DFT results

Task: estimate the r²SCAN result for Au3VSe4 in P-43m.
Answer: hole effective mass m_h* harmonically averaged over directions 0.398 m0

Q: What does r²SCAN give for a tetragonal V2MoO6(100) slab in P42/mnm (7.0 Å thick layer)?
A: The work function is 5.92 eV.

Q: What does HSEsol+SOC give for a tetragonal TaCu2Zn3(110) slab in P4/mmm (8.0 Å thick layer) (remark: doubtful: it includes the strain energy of another functional's geometry)?
A: The surface energy γ is 1.86 J/m2.

Q: What does MACE-MPA-0 (machine-learned potential) give for a neutral Zr vacancy (17-fold site) in Zr5BSn3 in P63/mcm (36-atom cell, from the pure elements)?
A: The formation enthalpy is 4.15 eV.

Q: What does r2SCAN+D3(BJ) give for the (11-20) surface of Hf2TiNbN4 in R3m (4.7 Å film)?
A: The density of states N(E) averaged over approximately E_F ± 0.2 eV is 0.415 states/eV per atom.

Q: What does SevenNet-l3i5 (machine-learned potential) give for tetragonal Ba2Sr2P2O in I4/mmm?
A: The frequency of the lowest Γ-point optical mode (negative values denote imaginary frequencies) is 31.52 cm⁻¹.

Task: estimate the HSE12 result for Ti_{Nb}⁰ in tetragonal Ti4NbN4 in I4/m (36-site supercell).
Answer: density of states N(E) averaged over approximately E_F ± 0.4 eV 0.301 states/eV per atom

Q: What does GGA-PBEsol give for a neutral Ni-on-La antisite in LaZrNi2Ge2 in P-3m1 (24-atom cell)?
A: The density of states N(E) averaged over approximately E_F ± 0.4 eV is 0.585 states/eV per atom.

Task: estimate the GGA-PBEsol result for Sn_{Pd}⁰ in orthorhombic PdSnS in Pca21 (24-site supercell).
Answer: calculated E_LUMO − E_HOMO 0.000 eV

Task: estimate the SCAN+rVV10 result for Sn substituting for Sb (site 3 of 3) in In3Ga2Sb5 in F222 (1 in 15).
Answer: calculated E_LUMO − E_HOMO 0.000 eV

Q: What does SCAN give for C_{Ge} in tetragonal SnGeSi in I-4m2 (dopant: C, 25%)?
A: The calculated E_LUMO − E_HOMO is 0.000 eV.

Task: estimate the LDA result for orthorhombic HfTiMo2N2 in Imma.
Answer: density of states N(E) averaged over approximately E_F ± 0.4 eV 0.504 states/eV per atom

Task: estimate the HSE06 result for Ga_{Zn} (site 3 of 3) in monoclinic ordered Mg0.25Zn0.75O in Cc (1-in-12 replacement) (remark: doubtful: it includes the strain energy of another functional's geometry).
Answer: energy of substitution 0.37 eV

Task: estimate the EAM (force field) result for a tetragonal Ag3Cu2(110) slab in P4mm (6.1 Å thick layer).
Answer: surface energy γ 1.04 J/m2

Q: What does rVV10 give for Hf5S5Se3Te2 in Cm?
A: The formation energy from the elements is -1.37 eV per atom.

Q: What does WC give for Zr_{i}⁰ in monoclinic HfZr3Ti4N4 in Pm (24-site supercell) (remark: doubtful: the average over energy may be far from the value at the Fermi level itself, and can even change the other way)?
A: The density of states N(E) averaged over approximately E_F ± 0.4 eV is 0.538 states/eV per atom.